Calculated properties

Within DLPNO-CCSD(T)/CBS//B3LYP-D4 plus ωB97M-V/SMD solvation, the cleavage of the Si–O bond by aqueous OH⁻ in the SiF3-OSiH3 cluster model of SiO2 (no further explicit waters, etchant at 1 mol/L, associative path) (remark: this method missed its lab check; with so few waters the barrier may be far off) is found to have a Gibbs energy barrier at 25 °C (largest rise from the reactants or any minimum reached first) of 90.9 kJ/mol and a log10 of the Eyring rate per bond in s⁻¹ (25 °C, 1 mol/L of etchant) of -3.1.